DFT results

When the N_i–O_i complex in Si-I (charge 0, spin 1/2, about Cs symmetry, nucleus: Si with 4 Si at 2.36 to 2.43 Å, 5.63 Å from the atom with the most spin) is calculated with HSE (remark: this charge is never the stable one), the ∫(ρ↑ − ρ↓) dV over the atom's Voronoi cell is 0.053 electrons, the local s-channel spin population (PAW-sphere projection) is 0.010 electrons and the l = 1 component of the spin population in the atom's PAW sphere is 0.018 electrons.